Relaxed structures from a DFT study of As on Ga's site near the interface of Al2O3 on As-terminated In0.5Ga0.5As(001)

They can include metastable forms and reference structures, such as a clean host or a free molecule. Learned potentials proposed many of the starting structures, and made any amorphous part.

A periodic cell (Al58As57Ga23H4In24O81), relaxed in r2SCAN:
247
Lattice="11.849 0 0 0 11.7451 0 -0.5169 -0.4714 31.2563" pbc="T T T"
As 0.944 0.763 0.238
As 7.959 2.086 0.239
As 4.076 4.71 0.151
As 8.136 7.854 0.19
As 10.64 4.859 0.371
H 5.192 5.716 0.364
As 0.661 6.525 0.477
As 3.475 9.382 0.63
As 9.65 9.775 0.622
In 11.799 2.792 1.558
In 5.7 2.997 1.637
In 5.796 8.731 1.554
Ga 2.669 11.494 1.618
Ga 8.517 0.029 1.736
Ga 8.96 6.038 1.731
Ga 2.603 5.723 1.881
In 11.695 8.625 1.891
As 7.333 4.593 2.909
As 4.15 1.32 3.02
As 10.117 1.359 3.143
As 4.156 7.205 3.164
As 7.277 10.169 3.208
As 1.43 4.11 3.298
As 1.403 10.141 3.31
As 10.116 7.267 3.475
As 8.607 2.795 4.642
In 5.718 5.735 4.629
Ga 2.874 2.717 4.677
In 11.695 5.623 4.743
Ga 2.79 8.624 4.677
In 5.674 11.639 4.652
In 11.607 11.591 4.715
Ga 8.67 8.729 4.771
As 1.463 1.268 6.136
As 4.226 4.181 6.146
As 4.139 10.116 6.149
As 7.348 1.193 6.246
As 10.066 4.184 6.223
As 1.454 7.13 6.163
As 7.297 7.194 6.154
As 10.063 10.128 6.233
In -0.126 2.704 7.645
Ga 2.82 5.655 7.593
Ga 8.657 5.723 7.628
In 11.69 8.598 7.636
Ga 2.784 11.544 7.641
In 5.774 2.731 7.676
In 5.729 8.658 7.652
Ga 8.703 11.516 7.726
As 4.153 1.263 9.124
As 10.08 1.281 9.106
As 1.441 4.229 9.085
As 7.335 4.253 9.123
As 4.137 7.136 9.074
As 10.051 7.154 9.104
As 1.421 10.087 9.114
As 7.334 10.08 9.166
Ga 8.737 2.781 10.543
Ga 2.792 2.762 10.557
In 5.701 5.701 10.597
In 11.641 5.656 10.556
Ga 2.778 8.578 10.554
Ga 8.7 8.627 10.615
In 5.762 11.57 10.634
In 11.672 11.563 10.583
As 1.397 1.343 12.016
As 7.377 1.371 12.036
As 1.371 7.13 12.016
As 4.183 10.006 12.012
As 4.131 4.201 12.079
As 10.09 4.167 12.067
As 7.306 7.165 12.052
As 10.084 10.117 12.067
Ga 2.799 -0.198 13.323
Ga 8.668 5.659 13.432
Ga 8.771 -0.056 13.496
Ga 2.678 5.635 13.498
In -0.176 8.616 13.526
In -0.158 2.748 13.624
In 5.806 2.807 13.575
In 5.753 8.602 13.623
As 4.143 1.214 14.8
As 1.429 10.218 14.836
As 9.974 7.108 14.883
As 7.418 10.244 14.902
As 4.005 7.077 14.954
As 7.324 4.382 15.079
As 10.13 1.304 15.164
As 1.392 4.216 15.156
Ga 2.852 8.829 16.287
Ga 8.788 8.752 16.323
In 5.63 -0.229 16.38
Ga 2.785 2.489 16.42
Ga 8.704 2.896 16.482
In 11.53 5.759 16.493
In 5.525 5.691 16.597
In -0.087 11.481 16.637
As 0.755 7.947 17.518
As 6.583 7.955 17.51
H 8.419 0.297 17.752
As 2.124 0.556 17.799
As 7.318 1.34 17.778
As 4.56 3.483 17.771
As 10.64 9.433 17.943
As 4.664 9.579 17.871
As 9.976 4.502 18.245
H 1.076 7.654 18.971
Al 3.001 3.972 19.432
O 9.619 -0.23 19.738
O 1.401 4.685 19.739
O 6.876 5.909 19.821
Al -0.17 3.765 19.856
Al 6.92 7.862 19.903
O 0 1.98 19.958
Al 8.631 5.722 19.966
Al 1.574 1.076 20.082
Al 7.471 1.76 20.199
O 6.946 9.638 20.171
O 4.539 0.385 20.298
O 8.772 7.499 20.392
Al 10.409 1.067 20.496
O 9.14 2.35 20.519
O 3.819 5.189 20.542
Al 8.341 10.686 20.51
O 2.74 2.52 20.647
Al 5.637 10.849 20.618
Al 4.506 2.002 20.731
O 6.111 2.824 20.697
Al 5.472 5.77 20.87
O 7.139 0.183 20.961
Al 2.128 5.868 21.025
O 5.456 7.538 21.079
O 1.143 -0.093 21.287
O 2.635 7.545 21.393
O 11.147 3.886 21.583
O 8.741 4.977 21.597
O 0.385 6.415 21.585
Al 9.852 8.262 21.647
O -0.302 8.917 21.834
O 9.133 9.886 21.874
Al 9.338 3.344 22.012
Al 4.143 8.345 21.997
O 4.734 10.063 22
O 10.504 0.759 22.275
O 6.238 5.154 22.398
Al 1.084 7.877 22.377
Al 0.654 10.425 22.368
O 4.419 2.683 22.478
Al 6.181 3.353 22.451
O 1.99 4.789 22.484
O 7.796 2.572 22.638
Al 0.189 5.013 22.617
Al 2.716 3.22 22.72
Al 7.925 5.923 22.911
O 9.294 7.182 22.976
O 1.939 9.42 23.023
Al 9.739 10.87 23.213
Al 11.415 1.869 23.329
O 1.241 2.449 23.291
Al 4.793 11.001 23.564
O 5.892 0.766 23.742
O 10.101 3.022 23.671
O 4.106 7.741 23.702
O 11.412 10.745 23.817
O 8.474 0.045 24.002
Al 7.474 1.503 24.01
O 3.533 0.54 24.101
O 1.238 7.317 24.074
O 7.095 7.09 24.209
O 6.116 3.172 24.302
O 11.444 5.193 24.301
O 6.134 10.023 24.349
Al 4.638 1.964 24.424
O 8.311 4.876 24.374
O 9.059 9.46 24.521
O 3.228 3.32 24.597
Al 8.815 7.737 24.609
Al 2.587 8.586 24.55
Al 5.4 7.209 24.767
O 3.768 9.993 24.835
Al 9.958 4.322 24.893
Al 7.713 10.468 24.942
O -0.024 1.419 25.003
Al 6.681 4.643 25.1
Al 1.531 2.413 25.192
O 5.122 5.503 25.252
Al 0.822 6.097 25.306
Al -0.129 -0.267 25.393
Al 3.021 -0.273 25.658
O 7.897 1.684 25.804
Al 3.607 4.637 25.788
O 2.484 5.923 25.921
O 9.58 6.973 25.937
O 1.36 10.764 25.93
Al 5.319 9.872 25.973
O 0.982 3.714 26.214
O 2.461 1.327 26.268
O 4.943 1.99 26.251
O 5.331 8.115 26.299
O 2.244 8.458 26.309
O 9.86 3.477 26.44
O 10.319 0.06 26.472
Al 9.527 1.687 26.594
O 7.104 10.287 26.577
O 6.819 4.109 26.748
Al 6.556 2.344 26.765
O 0.301 6.731 26.884
O 4.414 11.133 26.865
Al 10.589 7.571 27.221
O 11.154 9.269 27.241
Al 1.145 9.572 27.33
O 3.511 3.874 27.432
Al 3.501 2.054 27.524
Al 2.148 6.998 27.46
Al 1.106 3.679 27.954
Al 5.208 7.641 28.031
Al 10.626 10.836 27.977
O 3.84 6.546 28.23
Al 7.696 10.037 28.234
Al 9.694 3.728 28.297
Al 6.759 4.872 28.339
O 8.434 8.487 28.307
O 6.898 2.041 28.432
O 9.379 1.952 28.365
O 6.597 6.609 28.401
O 0.462 11.145 28.373
O 1.848 2.151 28.6
Al 4.751 11.234 28.632
O 11.358 4.124 28.663
O 8.468 4.939 28.745
O 1.681 5.323 28.668
O 1.775 8.461 28.651
O 9.05 11.133 28.705
O 10.351 6.779 28.814
O 4.701 9.178 28.768
O 4.454 1.356 28.89
Al 3.614 4.912 28.953
O 6.548 11.183 28.999
Al 8.451 6.893 29.06
Al 8 0.82 29.204
O 5.425 4.122 29.206
O 2.973 11.058 29.171
Al 1.55 0.48 29.34
Al -0.08 5.753 29.326
Al 3.058 9.295 29.575
Al 5.662 2.38 29.697
H 9.601 9.552 30.47

A periodic cell (Al58As57Ga23H4In24O81, charge +2), relaxed in r2SCAN:
247
Lattice="11.849 0 0 0 11.7451 0 -0.5169 -0.4714 31.2563" pbc="T T T"
As 7.983 2.093 0.203
As 4.201 4.748 0.241
As 8.093 7.609 0.249
As 10.721 4.997 0.371
H 5.316 5.779 0.351
As 0.779 6.626 0.439
As 1.193 1.003 0.51
As 9.617 9.528 0.493
As 3.563 9.341 0.64
Ga 8.635 11.67 1.383
In 5.914 8.769 1.552
In 5.811 2.962 1.673
In 0.112 3.163 1.656
Ga 2.834 11.393 1.754
Ga 2.736 5.861 1.894
Ga 9.082 5.966 1.921
In 11.741 8.646 1.877
As 10.9 0.821 2.084
As 4.205 1.366 3.043
As 7.436 10.311 3.118
As 7.478 4.42 3.218
As 4.361 7.233 3.201
As 1.545 10.032 3.338
As 1.579 4.325 3.409
As 10.202 7.356 3.535
In 11.766 11.637 4.522
In 5.823 0.006 4.604
As 8.913 2.846 4.612
Ga 2.942 2.787 4.709
Ga 2.997 8.628 4.725
Ga 8.731 8.861 4.747
In 5.809 5.772 4.786
In -0.065 5.771 4.855
As 1.453 1.374 6.074
As 7.388 1.536 6.117
As 4.246 10.265 6.122
As 10.116 10.352 6.112
As 4.21 4.289 6.201
As 10.037 4.352 6.23
As 1.535 7.298 6.224
As 7.348 7.37 6.166
Ga 2.821 -0.073 7.598
Ga 8.775 0.032 7.608
In -0.114 2.826 7.618
In 11.718 8.82 7.606
In 5.794 2.912 7.729
Ga 2.839 5.788 7.655
Ga 8.669 5.909 7.665
In 5.771 8.81 7.685
As 4.185 1.372 9.096
As 10.124 1.419 9.101
As 1.443 4.345 9.074
As 7.381 4.405 9.143
As 4.194 7.261 9.085
As 10.111 7.33 9.07
As 1.479 10.235 9.096
As 7.41 10.301 9.068
Ga 2.815 2.873 10.543
In -0.134 -0.062 10.585
In 5.804 -0.056 10.619
Ga 8.77 2.907 10.555
In 5.737 5.829 10.636
In 11.66 5.795 10.554
Ga 2.816 8.697 10.551
Ga 8.746 8.811 10.567
As 1.431 1.463 12.007
As 7.405 1.487 12.026
As 1.403 7.251 11.999
As 7.36 7.324 12.015
As 4.228 10.119 11.99
As 4.152 4.306 12.064
As 10.118 4.298 12.057
As 10.124 10.238 12.058
Ga 2.83 -0.097 13.307
Ga 8.688 5.789 13.423
Ga 8.792 0.05 13.496
Ga 2.696 5.74 13.488
In -0.155 8.71 13.532
In -0.139 2.862 13.619
In 5.82 2.905 13.577
In 5.788 8.709 13.619
As 4.164 1.301 14.791
As 1.465 10.312 14.817
As 4.037 7.174 14.928
As 10.003 7.199 14.894
As 7.447 10.336 14.9
As 10.15 1.403 15.145
As 1.414 4.32 15.143
As 7.341 4.487 15.058
Ga 8.812 8.842 16.334
Ga 2.873 8.908 16.278
In 5.644 -0.15 16.377
Ga 2.799 2.583 16.402
Ga 8.713 2.986 16.472
In 11.545 5.83 16.514
In -0.068 -0.181 16.613
In 5.524 5.767 16.587
As 0.788 8.022 17.504
As 6.608 8.01 17.509
H 8.435 0.375 17.726
As 2.139 0.64 17.777
As 7.327 1.412 17.752
As 4.566 3.557 17.755
As 10.677 9.518 17.94
As 4.697 9.645 17.866
As 9.986 4.52 18.233
H 1.131 7.755 18.956
Al 2.981 3.937 19.434
O 9.554 -0.276 19.74
O 1.375 4.64 19.748
O 6.845 5.879 19.813
Al -0.193 3.716 19.855
Al 6.888 7.823 19.91
O -0.038 1.926 19.96
Al 8.603 5.693 19.958
Al 1.548 1.037 20.082
Al 7.424 1.735 20.186
O 6.896 9.586 20.214
O 4.449 0.329 20.327
O 8.745 7.463 20.392
Al 10.363 1.016 20.488
O 9.101 2.308 20.51
Al 8.279 10.649 20.527
O 3.784 5.138 20.571
Al 5.565 10.792 20.601
O 2.709 2.49 20.675
O 6.046 2.778 20.705
Al 4.458 1.936 20.782
O 7.067 0.154 20.925
Al 5.441 5.72 20.867
Al 2.092 5.815 21.044
O 5.416 7.486 21.082
O 1.12 -0.15 21.274
O 2.591 7.493 21.417
O 11.11 3.835 21.581
O 8.706 4.933 21.585
O 0.343 6.366 21.596
Al 9.81 8.22 21.654
O -0.343 8.868 21.848
O 9.088 9.842 21.883
Al 9.299 3.298 21.998
Al 4.107 8.285 22.006
O 4.683 10.006 22.01
O 10.465 0.697 22.271
O 6.205 5.105 22.403
Al 1.036 7.82 22.4
Al 0.623 10.374 22.36
O 4.376 2.621 22.516
Al 6.14 3.306 22.458
O 1.939 4.729 22.502
O 7.753 2.52 22.627
Al 0.141 4.964 22.619
Al 2.662 3.158 22.713
Al 7.89 5.871 22.901
O 9.246 7.135 22.983
O 1.884 9.363 23.053
Al 9.708 10.822 23.209
Al 11.37 1.807 23.329
O 1.203 2.367 23.31
Al 4.746 10.94 23.571
O 5.849 0.708 23.743
O 10.057 2.961 23.658
O 4.064 7.687 23.718
O 11.384 10.703 23.82
O 8.431 -0.023 23.998
Al 7.438 1.436 23.987
O 3.488 0.477 24.125
O 1.198 7.243 24.102
O 7.052 7.015 24.237
O 6.082 3.118 24.314
O 11.408 5.127 24.313
Al 4.592 1.908 24.414
O 8.28 4.821 24.361
O 6.083 9.967 24.371
O 9.019 9.397 24.549
O 3.175 3.258 24.617
Al 8.771 7.676 24.62
Al 2.545 8.517 24.559
Al 5.356 7.15 24.78
Al 9.916 4.26 24.872
O 3.713 9.931 24.864
O -0.101 1.381 25.032
Al 7.67 10.407 24.954
Al 6.646 4.609 25.082
Al 1.484 2.362 25.202
O 5.076 5.444 25.27
Al 0.796 6.003 25.327
Al -0.17 -0.319 25.394
Al 2.97 -0.333 25.676
O 7.879 1.625 25.779
Al 3.573 4.563 25.803
O 2.459 5.858 25.953
O 9.532 6.907 25.954
Al 5.267 9.818 25.989
O 1.298 10.723 26.005
O 0.945 3.66 26.241
O 2.403 1.27 26.292
O 4.901 1.928 26.253
O 5.287 8.057 26.316
O 2.182 8.392 26.323
O 9.832 3.419 26.419
O 10.274 -0.03 26.476
Al 9.517 1.62 26.55
O 7.054 10.239 26.599
Al 6.529 2.294 26.711
O 6.797 4.055 26.728
O 0.277 6.622 26.937
O 4.356 11.077 26.893
Al 10.568 7.476 27.216
O 11.105 9.176 27.258
Al 1.088 9.482 27.345
Al 3.48 1.978 27.518
O 3.461 3.793 27.459
Al 2.136 6.936 27.466
Al 1.07 3.596 27.982
Al 5.184 7.576 28.04
Al 10.545 10.74 27.966
Al 9.662 3.665 28.242
O 9.353 1.886 28.331
Al 6.725 4.784 28.325
O 3.808 6.487 28.258
Al 7.614 9.986 28.265
O 6.86 1.978 28.385
O 6.557 6.517 28.41
O 8.303 8.426 28.401
O 0.346 11.044 28.48
Al 4.705 11.182 28.65
O 1.769 2.049 28.651
O 11.312 4.067 28.673
O 1.669 5.214 28.723
O 1.744 8.392 28.673
O 8.993 11.064 28.725
O 8.432 4.846 28.755
O 10.287 6.718 28.817
O 4.671 9.123 28.776
O 4.404 1.295 28.912
Al 3.588 4.845 28.969
O 6.494 11.154 29.031
Al 8.39 6.795 29.051
Al 7.981 0.785 29.151
O 5.39 4.043 29.199
O 2.907 11 29.208
Al 1.469 0.379 29.32
Al -0.106 5.709 29.289
Al 3.034 9.228 29.576
Al 5.646 2.308 29.66
H 9.589 9.127 30.326

A periodic cell (Al58As57Ga23H4In24O81, charge -1, net moment 1 μB), relaxed in r2SCAN:
247
Lattice="11.849 0 0 0 11.7451 0 -0.5169 -0.4714 31.2563" pbc="T T T"
As 4.003 4.755 0.131
As 0.958 0.698 0.259
As 8.145 7.645 0.259
As 8.331 1.806 0.37
As 10.663 4.776 0.39
H 5.211 5.641 0.369
As 0.666 6.46 0.496
As 3.518 9.347 0.629
As 9.711 9.525 0.612
In 5.836 2.765 1.297
In 0.005 2.743 1.576
In 5.84 8.678 1.559
Ga 2.722 11.464 1.628
Ga 8.729 11.542 1.701
Ga 2.625 5.712 1.908
Ga 9.06 5.878 1.871
In 11.765 8.535 1.943
As 4.221 1.305 2.941
As 7.323 4.359 2.926
As 10.22 1.235 3.14
As 4.237 7.156 3.189
As 7.34 10.104 3.209
As 1.442 4.108 3.328
As 1.454 10.112 3.326
As 10.194 7.205 3.547
As 7.984 2.052 3.79
Ga 2.928 2.686 4.616
In 5.682 11.591 4.608
In 5.796 5.668 4.681
Ga 2.854 8.596 4.692
Ga 8.692 8.676 4.766
In 11.712 11.571 4.816
In 11.687 5.524 4.903
As 7.362 1.268 6.121
As 9.923 4.078 6.113
As 4.221 4.175 6.146
As 1.524 1.323 6.18
As 1.494 7.129 6.164
As 7.372 7.151 6.188
As 4.173 10.106 6.16
As 10.095 10.099 6.231
In 5.838 2.799 7.648
In 11.694 2.857 7.564
Ga 2.854 5.678 7.605
Ga 8.85 5.688 7.597
In -0.105 8.605 7.645
In 5.795 8.654 7.632
Ga 2.843 11.58 7.643
Ga 8.791 11.608 7.648
As 4.233 1.296 9.112
As 10.156 1.328 9.08
As 1.479 4.244 9.087
As 7.412 4.291 9.11
As 4.194 7.154 9.077
As 10.102 7.194 9.132
As 1.477 10.111 9.11
As 7.389 10.153 9.098
Ga 2.845 2.788 10.537
Ga 8.774 2.79 10.52
Ga 2.827 8.598 10.545
In -0.132 -0.154 10.557
In 5.819 -0.155 10.617
In -0.16 5.68 10.555
In 5.762 5.71 10.581
Ga 8.752 8.697 10.579
As 1.441 1.37 12.001
As 7.419 1.391 12.037
As 1.416 7.155 12.019
As 7.349 7.214 12.022
As 4.227 10.036 12.004
As 4.171 4.232 12.075
As 10.12 4.19 12.057
As 10.127 10.162 12.065
Ga 2.834 -0.172 13.311
Ga 8.7 5.697 13.408
Ga 8.808 -0.026 13.497
Ga 2.714 5.659 13.495
In -0.145 8.639 13.513
In -0.126 2.774 13.606
In 5.836 2.828 13.562
In 5.792 8.624 13.607
As 4.17 1.24 14.799
As 1.46 10.243 14.828
As 10.004 7.133 14.881
As 7.453 10.263 14.899
As 4.039 7.106 14.951
As 7.348 4.416 15.064
As 10.16 1.339 15.165
As 1.417 4.238 15.154
Ga 8.818 8.774 16.325
Ga 2.875 8.851 16.282
In 5.657 -0.213 16.365
Ga 2.802 2.508 16.418
Ga 8.721 2.931 16.473
In 11.549 5.776 16.494
In -0.065 -0.243 16.624
In 5.548 5.711 16.591
As 0.781 7.965 17.516
As 6.606 7.974 17.517
H 8.432 0.335 17.753
As 2.133 0.58 17.805
As 7.325 1.373 17.763
As 4.561 3.513 17.782
As 10.67 9.456 17.944
As 4.689 9.604 17.871
As 9.97 4.533 18.252
H 1.108 7.676 18.969
Al 2.982 3.974 19.433
O 9.592 -0.231 19.744
O 1.38 4.686 19.74
O 6.86 5.912 19.831
Al -0.194 3.769 19.859
Al 6.902 7.863 19.911
O -0.03 1.981 19.955
Al 8.615 5.729 19.985
Al 1.548 1.081 20.084
Al 7.441 1.765 20.187
O 6.923 9.635 20.193
O 4.502 0.387 20.316
O 8.752 7.507 20.406
Al 10.379 1.07 20.499
O 9.106 2.354 20.524
O 3.793 5.192 20.549
Al 8.311 10.692 20.52
O 2.712 2.525 20.646
Al 5.602 10.845 20.611
Al 4.477 2.005 20.742
O 6.085 2.823 20.704
O 7.104 0.189 20.945
Al 5.45 5.769 20.873
Al 2.101 5.871 21.026
O 5.429 7.537 21.078
O 1.106 -0.088 21.288
O 2.607 7.55 21.391
O 11.118 3.885 21.585
O 8.715 4.983 21.618
O 0.356 6.42 21.574
Al 9.818 8.273 21.666
O -0.336 8.922 21.835
O 9.1 9.9 21.89
Al 9.302 3.341 22.021
Al 4.119 8.342 22.001
O 4.706 10.061 22.003
O 10.469 0.768 22.279
O 6.207 5.154 22.402
Al 1.054 7.883 22.369
Al 0.613 10.432 22.374
O 4.388 2.694 22.481
Al 6.152 3.353 22.459
O 1.956 4.797 22.488
Al 0.152 5.023 22.612
O 7.767 2.574 22.659
Al 2.689 3.232 22.732
Al 7.887 5.925 22.934
O 9.263 7.191 22.993
O 1.9 9.425 23.024
Al 9.691 10.884 23.235
Al 11.384 1.876 23.328
O 1.211 2.458 23.289
Al 4.76 11.005 23.568
O 10.07 3.026 23.675
O 4.075 7.734 23.703
O 5.852 0.771 23.75
O 11.371 10.751 23.822
O 8.44 0.077 24.033
O 3.498 0.545 24.105
Al 7.417 1.527 24.051
O 1.208 7.314 24.059
O 7.058 7.11 24.195
O 6.087 3.161 24.306
O 11.396 5.205 24.292
Al 4.604 1.966 24.448
O 8.269 4.879 24.402
O 6.102 10.042 24.361
O 9.015 9.484 24.525
O 3.199 3.328 24.602
Al 8.765 7.761 24.617
Al 2.55 8.584 24.55
Al 5.369 7.195 24.768
O 3.73 9.992 24.83
Al 9.925 4.317 24.9
O -0.055 1.421 24.996
Al 7.674 10.492 24.97
Al 6.653 4.603 25.144
Al 1.488 2.422 25.187
O 5.106 5.489 25.274
Al 0.791 6.092 25.289
Al -0.167 -0.259 25.4
Al 2.982 -0.272 25.657
Al 3.571 4.643 25.802
O 7.81 1.656 25.872
O 2.454 5.935 25.902
O 1.321 10.771 25.934
O 9.506 7.004 25.96
Al 5.28 9.867 25.978
O 0.929 3.734 26.192
O 2.418 1.335 26.256
O 4.903 2.014 26.28
O 5.295 8.109 26.289
O 2.196 8.468 26.305
O 9.811 3.463 26.439
O 10.279 0.065 26.474
Al 9.463 1.676 26.613
O 7.062 10.269 26.597
O 6.79 4.072 26.787
O 0.257 6.743 26.844
Al 6.499 2.314 26.891
O 4.377 11.14 26.854
Al 10.561 7.563 27.221
O 11.107 9.268 27.247
Al 1.102 9.583 27.339
O 3.411 3.888 27.442
Al 3.426 2.069 27.528
Al 2.094 7.005 27.454
Al 1.067 3.701 27.937
Al 5.173 7.639 28.023
Al 10.576 10.834 27.983
O 3.787 6.567 28.203
Al 9.649 3.722 28.306
Al 7.636 10.043 28.268
O 9.311 1.954 28.368
Al 6.709 4.864 28.364
O 6.552 6.6 28.4
O 8.342 8.487 28.395
O 0.414 11.15 28.37
O 6.824 2.083 28.593
O 1.776 2.151 28.588
O 1.612 5.362 28.644
O 1.73 8.467 28.65
Al 4.699 11.246 28.626
O 11.314 4.125 28.654
O 4.669 9.182 28.746
O 9.002 11.128 28.7
O 8.425 4.931 28.76
O 10.315 6.776 28.813
O 4.378 1.359 28.866
Al 3.551 4.958 28.971
O 6.489 11.21 29.003
Al 8.406 6.871 29.087
O 5.324 4.166 29.176
O 2.926 11.044 29.158
Al 1.506 0.475 29.347
Al 7.969 0.817 29.271
Al -0.129 5.743 29.357
Al 3.031 9.283 29.573
Al 5.476 2.44 29.771
H 9.601 9.308 30.442

A periodic cell (Al58As57Ga23H4In24O81, charge -3, net moment 1 μB), relaxed in r2SCAN:
247
Lattice="11.849 0 0 0 11.7451 0 -0.5169 -0.4714 31.2563" pbc="T T T"
As 3.895 4.675 -0.002
As 8.2 7.783 0.212
As 1.007 0.632 0.279
As 10.637 4.781 0.344
As 8.796 1.7 0.44
H 5.184 5.364 0.395
As 0.642 6.435 0.466
As 3.563 9.382 0.61
As 9.792 9.611 0.657
In 6.311 2.615 1.141
In 11.55 2.565 1.483
In 5.862 8.642 1.542
Ga 2.835 11.509 1.648
Ga 8.98 5.929 1.733
Ga 2.598 5.596 1.805
In -0.028 8.515 1.907
Ga 8.823 11.55 1.901
As 7.407 4.408 2.777
As 4.424 1.319 2.889
As 4.185 7.081 3.105
As 1.421 3.915 3.172
As 7.37 10.019 3.249
As 1.515 10.068 3.304
As 10.264 1.179 3.45
As 10.2 7.147 3.458
Ga 3.003 2.626 4.519
In 5.792 5.556 4.469
Ga 2.861 8.498 4.641
In 5.73 11.538 4.6
As 8.636 2.611 4.682
In 11.766 5.442 4.668
Ga 8.736 8.562 4.779
In -0.061 11.4 4.895
As 1.649 1.182 6.138
As 4.305 4.063 6.081
As 1.509 6.976 6.114
As 7.336 7 6.1
As 4.218 9.986 6.12
As 10.114 4.029 6.183
As 7.411 1.001 6.279
As 10.13 9.936 6.282
Ga 2.885 5.515 7.538
In -0.06 2.554 7.585
In 5.824 2.586 7.628
Ga 8.706 5.555 7.579
In -0.087 8.402 7.639
In 5.792 8.494 7.591
Ga 2.893 11.419 7.631
Ga 8.765 11.343 7.747
As 1.485 4.097 9.045
As 4.181 7.004 9.046
As 4.228 1.136 9.131
As 10.143 1.149 9.091
As 7.372 4.112 9.101
As 10.098 6.96 9.079
As 1.487 9.951 9.082
As 7.37 9.906 9.155
Ga 2.828 2.635 10.52
Ga 8.777 2.647 10.521
In -0.161 5.494 10.548
Ga 2.827 8.45 10.534
In 5.73 5.56 10.573
Ga 8.748 8.441 10.56
In -0.12 11.415 10.555
In 5.826 11.43 10.621
As 1.433 1.224 11.991
As 7.422 1.237 12.026
As 1.41 6.998 12.001
As 7.322 7.042 12.028
As 4.218 9.893 12.007
As 10.122 9.931 11.99
As 10.112 4.037 12.071
As 4.142 4.072 12.059
Ga 2.834 11.447 13.315
Ga 8.661 5.539 13.416
Ga 8.848 11.518 13.42
Ga 2.699 5.504 13.497
In -0.146 8.489 13.498
In -0.147 2.59 13.62
In 5.832 2.692 13.55
In 5.78 8.484 13.617
As 4.161 1.124 14.813
As 1.446 10.114 14.81
As 9.979 7.003 14.859
As 7.438 10.152 14.873
As 4.017 6.965 14.953
As 10.125 1.117 15.094
As 7.321 4.271 15.054
As 1.377 4.103 15.161
Ga 2.869 8.739 16.257
Ga 8.8 8.662 16.294
Ga 2.779 2.39 16.436
Ga 8.848 2.86 16.44
In 5.681 11.448 16.389
In 11.507 5.67 16.509
In 5.574 5.608 16.583
In -0.079 11.387 16.593
As 0.762 7.874 17.494
As 6.59 7.902 17.519
As 7.337 1.338 17.742
H 8.421 0.278 17.774
As 2.09 0.487 17.832
As 4.518 3.442 17.818
As 4.65 9.51 17.845
As 10.643 9.355 17.915
As 9.932 4.598 18.353
H 1.08 7.58 18.948
Al 2.965 4.041 19.44
O 9.631 -0.18 19.756
O 1.376 4.759 19.759
Al -0.214 3.862 19.893
O 6.886 5.983 19.885
Al 6.899 7.932 19.922
O -0.035 2.065 19.954
Al 8.655 5.83 20.042
Al 1.525 1.139 20.081
Al 7.446 1.818 20.155
O 6.918 9.718 20.161
O 4.537 0.462 20.299
Al 10.38 1.147 20.505
O 9.095 2.413 20.548
O 3.797 5.269 20.533
O 8.726 7.617 20.453
Al 8.326 10.758 20.509
O 2.696 2.579 20.63
Al 5.633 10.937 20.644
Al 4.489 2.1 20.669
O 6.117 2.893 20.693
Al 5.454 5.845 20.889
O 7.134 0.258 20.972
Al 2.101 5.949 21.026
O 5.422 7.616 21.087
O 1.079 -0.009 21.307
O 2.602 7.631 21.39
O 11.131 3.914 21.64
O 0.355 6.487 21.581
O 8.726 5.059 21.673
Al 9.801 8.364 21.702
O -0.348 8.996 21.845
O 9.086 9.993 21.912
Al 9.283 3.403 22.049
Al 4.113 8.425 22.001
O 4.709 10.145 22.009
O 10.458 0.858 22.292
O 4.392 2.778 22.437
O 6.194 5.224 22.419
Al 1.044 7.958 22.366
Al 0.59 10.508 22.39
Al 6.147 3.419 22.453
O 1.97 4.878 22.489
Al 0.159 5.093 22.625
O 7.757 2.652 22.693
Al 2.702 3.306 22.714
Al 7.875 6.001 22.965
O 9.256 7.276 23.021
O 1.889 9.504 23.022
Al 9.672 11.001 23.244
Al 11.382 1.988 23.313
O 1.216 2.555 23.277
Al 4.75 11.092 23.576
O 10.045 3.098 23.709
O 4.065 7.813 23.702
O 5.841 0.852 23.776
O 11.348 10.825 23.834
O 8.427 0.18 24.065
O 3.489 0.635 24.101
Al 7.394 1.626 24.097
O 1.199 7.39 24.053
O 7.042 7.205 24.19
O 6.068 3.235 24.31
O 11.377 5.287 24.291
O 8.246 4.962 24.439
O 6.091 10.126 24.363
Al 4.598 2.049 24.476
Al 2.539 8.664 24.548
O 8.99 9.579 24.544
O 3.208 3.412 24.591
Al 8.74 7.857 24.63
Al 5.357 7.268 24.769
O 3.715 10.078 24.823
Al 9.91 4.396 24.923
O -0.038 1.504 24.967
Al 7.653 10.59 24.985
Al 1.484 2.514 25.166
Al 6.638 4.653 25.177
O 5.103 5.564 25.291
Al 0.782 6.164 25.283
Al -0.179 -0.159 25.4
Al 2.967 -0.183 25.652
Al 3.554 4.728 25.804
O 7.765 1.732 25.927
O 2.45 6.033 25.881
O 1.309 10.865 25.927
O 9.478 7.094 25.968
Al 5.261 9.953 25.981
O 2.407 1.43 26.237
O 0.922 3.841 26.154
O 4.888 2.12 26.303
O 5.283 8.194 26.277
O 2.184 8.565 26.3
O 10.274 0.185 26.473
O 9.793 3.547 26.462
O 7.026 10.367 26.606
Al 9.422 1.774 26.653
O 6.783 4.135 26.819
O 0.24 6.851 26.811
O 4.361 11.233 26.845
Al 6.469 2.383 26.988
Al 10.548 7.666 27.207
O 11.094 9.371 27.223
Al 1.088 9.682 27.336
O 3.339 3.981 27.442
Al 2.075 7.1 27.444
Al 3.383 2.163 27.527
Al 1.078 3.809 27.908
Al 5.163 7.731 28.012
Al 10.556 10.929 27.971
O 3.772 6.672 28.173
Al 7.615 10.143 28.273
O 9.279 2.057 28.4
Al 9.643 3.815 28.359
Al 6.698 4.964 28.379
O 6.547 6.704 28.386
O 8.348 8.594 28.364
O 0.394 11.245 28.354
Al 4.68 -0.397 28.625
O 1.727 2.229 28.565
O 11.321 4.226 28.621
O 1.584 5.502 28.595
O 1.711 8.562 28.642
O 6.783 2.172 28.701
O 4.659 9.276 28.722
O 8.979 11.228 28.665
O 4.334 1.445 28.835
O 8.418 5.046 28.757
O 10.319 6.882 28.799
Al 3.526 5.083 28.983
O 6.468 11.298 29.032
O 5.283 4.287 29.134
Al 8.408 6.982 29.069
O 2.908 11.123 29.146
Al 7.958 0.902 29.342
Al -0.131 5.842 29.331
Al 1.485 0.554 29.355
Al 3.025 9.365 29.564
Al 5.332 2.572 29.821
H 9.649 9.549 30.514
